First-principles data

- Co75Ga12Zr7B6 amorphous alloy: r2SCAN (remark: a learned potential made the glass) harmonic c_V at 500 K 0.404 kJ/(kg K), harmonic c_V at 600 K 0.408 kJ/(kg K)
- amorphous Mo72Al28: r2SCAN (remark: a learned potential made the glass; some cells are partly ordered) harmonic c_V at 100 K 0.177 kJ/(kg K), harmonic c_V at 150 K 0.237 kJ/(kg K), harmonic c_V at 200 K 0.269 kJ/(kg K), harmonic c_V at 250 K 0.287 kJ/(kg K), harmonic c_V at room temperature 0.297 kJ/(kg K), harmonic c_V at 400 K 0.309 kJ/(kg K)
- a-Se45As36Ga19: r²SCAN+rVV10 (remark: a learned potential made the glass) harmonic c_V at 100 K 0.222 kJ/(kg K), harmonic c_V at 150 K 0.270 kJ/(kg K), harmonic c_V at 200 K 0.292 kJ/(kg K), harmonic c_V at 250 K 0.305 kJ/(kg K), harmonic c_V at room temperature 0.312 kJ/(kg K), harmonic c_V at 400 K 0.319 kJ/(kg K)
- a-MgO-Al2O3-SiO2-Na2O (25.3 mol% SiO2, 19.6 mol% Al2O3 and 7 mol% Na2O, balance MgO): r²SCAN+rVV10 (remark: a learned potential made the glass) harmonic c_V at 500 K 1.04 kJ/(kg K), harmonic c_V at 600 K 1.09 kJ/(kg K)
- amorphous Si55B45 oxynitride with 10% N: r²SCAN+rVV10 (remark: a learned potential made the glass) harmonic c_V at 500 K 1.06 kJ/(kg K), harmonic c_V at 600 K 1.14 kJ/(kg K)
- amorphous Si64C29O7 at 2.610 g/cm³: r²SCAN+rVV10 (remark: a learned potential made the glass) harmonic c_V at 100 K 0.222 kJ/(kg K), harmonic c_V at 150 K 0.394 kJ/(kg K), harmonic c_V at 200 K 0.539 kJ/(kg K), harmonic c_V at 250 K 0.654 kJ/(kg K), harmonic c_V at room temperature 0.743 kJ/(kg K), harmonic c_V at 400 K 0.864 kJ/(kg K)
- Zr30Cu20Ni20Nb15Ti15 amorphous alloy: r2SCAN (remark: a learned potential made the glass) harmonic c_V at 500 K 0.335 kJ/(kg K), harmonic c_V at 600 K 0.337 kJ/(kg K)
- a-Se82Ge13Sb5: r²SCAN+rVV10 (remark: a learned potential made the glass) harmonic c_V at 100 K 0.219 kJ/(kg K), harmonic c_V at 150 K 0.259 kJ/(kg K), harmonic c_V at 200 K 0.279 kJ/(kg K), harmonic c_V at 250 K 0.289 kJ/(kg K), harmonic c_V at room temperature 0.295 kJ/(kg K), harmonic c_V at 400 K 0.302 kJ/(kg K)
- amorphous Si65La35 oxynitride with 65% N: r²SCAN+rVV10 (remark: a learned potential made the glass) harmonic c_V at 100 K 0.169 kJ/(kg K), harmonic c_V at 150 K 0.256 kJ/(kg K), harmonic c_V at 200 K 0.330 kJ/(kg K), harmonic c_V at 250 K 0.392 kJ/(kg K), harmonic c_V at room temperature 0.442 kJ/(kg K), harmonic c_V at 400 K 0.515 kJ/(kg K)
- a-Ta2O5-SiO2-TiO2 (35 mol% SiO2 and 19 mol% TiO2, balance Ta2O5): r²SCAN+rVV10 (remark: a learned potential made the glass) harmonic c_V at 500 K 0.432 kJ/(kg K), harmonic c_V at 600 K 0.451 kJ/(kg K)
- a-TiO2-Ta2O5-Nb2O5 (24.1 mol% Ta2O5 and 21.9 mol% Nb2O5, balance TiO2): r²SCAN+rVV10 (remark: a learned potential made the glass) harmonic c_V at 500 K 0.510 kJ/(kg K), harmonic c_V at 600 K 0.529 kJ/(kg K)
- amorphous Bi2O3-doped TiO2 (4.7 mol% Bi2O3): r²SCAN+rVV10 (remark: a learned potential made the glass) harmonic c_V at 100 K 0.215 kJ/(kg K), harmonic c_V at 150 K 0.345 kJ/(kg K), harmonic c_V at 200 K 0.448 kJ/(kg K), harmonic c_V at 250 K 0.525 kJ/(kg K), harmonic c_V at room temperature 0.582 kJ/(kg K), harmonic c_V at 400 K 0.656 kJ/(kg K)
- a-SiO2-La2O3-TiO2 (20.4 mol% TiO2 and 19.8 mol% La2O3, balance SiO2): r²SCAN+rVV10 (remark: a learned potential made the glass) harmonic c_V at 500 K 0.609 kJ/(kg K), harmonic c_V at 600 K 0.638 kJ/(kg K)
- a-Ge34Se31As26Te9: r²SCAN+rVV10 (remark: a learned potential made the glass) harmonic c_V at 100 K 0.215 kJ/(kg K), harmonic c_V at 150 K 0.258 kJ/(kg K), harmonic c_V at 200 K 0.278 kJ/(kg K), harmonic c_V at 250 K 0.289 kJ/(kg K), harmonic c_V at room temperature 0.296 kJ/(kg K), harmonic c_V at 400 K 0.302 kJ/(kg K)
- amorphous Ti40Nb11Bi8Te41 oxide: r²SCAN+rVV10 (remark: a learned potential made the glass) harmonic c_V at 500 K 0.515 kJ/(kg K), harmonic c_V at 600 K 0.532 kJ/(kg K)
- a-Se45Ge34As21: r²SCAN+rVV10 (remark: a learned potential made the glass) harmonic c_V at 100 K 0.221 kJ/(kg K), harmonic c_V at 150 K 0.268 kJ/(kg K), harmonic c_V at 200 K 0.291 kJ/(kg K), harmonic c_V at 250 K 0.303 kJ/(kg K), harmonic c_V at room temperature 0.310 kJ/(kg K), harmonic c_V at 400 K 0.318 kJ/(kg K)
- a-Zr0.32Si0.17Te0.51O2: r²SCAN+rVV10 (remark: a learned potential made the glass) harmonic c_V at 500 K 0.502 kJ/(kg K), harmonic c_V at 600 K 0.520 kJ/(kg K)
- a-SiO2-Al2O3-B2O3 (19.2 mol% Al2O3 and 9 mol% B2O3, balance SiO2): r²SCAN+rVV10 (remark: a learned potential made the glass) harmonic c_V at 500 K 1.01 kJ/(kg K), harmonic c_V at 600 K 1.07 kJ/(kg K)
- a-Sn0.74Si0.26O2: r²SCAN+rVV10 (remark: a learned potential made the glass) harmonic c_V at 100 K 0.170 kJ/(kg K), harmonic c_V at 150 K 0.255 kJ/(kg K), harmonic c_V at 200 K 0.323 kJ/(kg K), harmonic c_V at 250 K 0.377 kJ/(kg K), harmonic c_V at room temperature 0.418 kJ/(kg K), harmonic c_V at 400 K 0.473 kJ/(kg K)
- amorphous Sc49Zr30Hf21 oxide: r²SCAN+rVV10 (remark: a learned potential made the glass) harmonic c_V at 100 K 0.171 kJ/(kg K), harmonic c_V at 150 K 0.274 kJ/(kg K), harmonic c_V at 200 K 0.354 kJ/(kg K), harmonic c_V at 250 K 0.413 kJ/(kg K), harmonic c_V at room temperature 0.455 kJ/(kg K), harmonic c_V at 400 K 0.507 kJ/(kg K)
- a-Sb39Se28S19Te14: r²SCAN+rVV10 (remark: a learned potential made the glass) harmonic c_V at 100 K 0.198 kJ/(kg K), harmonic c_V at 150 K 0.229 kJ/(kg K), harmonic c_V at 200 K 0.243 kJ/(kg K), harmonic c_V at 250 K 0.251 kJ/(kg K), harmonic c_V at room temperature 0.256 kJ/(kg K), harmonic c_V at 400 K 0.260 kJ/(kg K)
- amorphous Hf62Y38 oxynitride with 41% N: r²SCAN+rVV10 (remark: a learned potential made the glass) harmonic c_V at 500 K 0.336 kJ/(kg K), harmonic c_V at 600 K 0.346 kJ/(kg K)
- Ni0.7B0.3 amorphous alloy: r2SCAN (remark: a learned potential made the glass) harmonic c_V at 500 K 0.523 kJ/(kg K), harmonic c_V at 600 K 0.534 kJ/(kg K)
- a-ZnO-GeO2-Al2O3 (28.7 mol% GeO2 and 2.6 mol% Al2O3, balance ZnO): r²SCAN+rVV10 (remark: a learned potential made the glass) harmonic c_V at 500 K 0.593 kJ/(kg K), harmonic c_V at 600 K 0.612 kJ/(kg K)